Calculated properties

Crystal & Symmetry & Functional & Result \\
\hline
CuAl$_{4}$ & I4/mmm, no. 139 & r²SCAN & spin polarisation of the current, negative for the minority spin 0.00 %; lowest plasma frequency of any direction 8.23 eV; highest plasma frequency of any direction 9.72 eV; resistivity times mean free path 7.4 10⁻¹⁶ Ω m²; resistivity times mean free path, along the best axis 6.9 10⁻¹⁶ Ω m²; resistivity times mean free path, along the worst axis 8.6 10⁻¹⁶ Ω m² \\
TaNbN2 & P-6 & r²SCAN & spin polarisation of the current, negative for the minority spin 0.00 %; lowest plasma frequency of any direction 2.79 eV; highest plasma frequency of any direction 2.95 eV; resistivity times mean free path 39.7 10⁻¹⁶ Ω m²; resistivity times mean free path, along the best axis 35.5 10⁻¹⁶ Ω m²; resistivity times mean free path, along the worst axis 42.2 10⁻¹⁶ Ω m² \\
Ta$_{2}$O$_{3}$F$_{3}$ & C2/c, no. 15 & r²SCAN & spin polarisation of the current, negative for the minority spin 0.00 %; lowest plasma frequency of any direction 3.06 eV; highest plasma frequency of any direction 3.54 eV; resistivity times mean free path 20.6 10⁻¹⁶ Ω m²; resistivity times mean free path, along the best axis 18.5 10⁻¹⁶ Ω m²; resistivity times mean free path, along the worst axis 22.5 10⁻¹⁶ Ω m² \\
CuAl & Pm$\bar{3}$m, no. 221 & r²SCAN+rVV10 & spin polarisation of the current, negative for the minority spin 0.00 %; root-mean-square Fermi velocity 9.92 10⁵ m/s; lowest plasma frequency of any direction 7.28 eV; resistivity times mean free path 10.0 10⁻¹⁶ Ω m²; resistivity times mean free path, along the best axis 10.0 10⁻¹⁶ Ω m²; resistivity times mean free path, along the worst axis 10.0 10⁻¹⁶ Ω m² \\